r2SCAN predicts that BaSrMn2Sn2Sb2 (Amm2) has a mean Sr–neighbor distance (17 nearest neighbors) of 3.850 Å.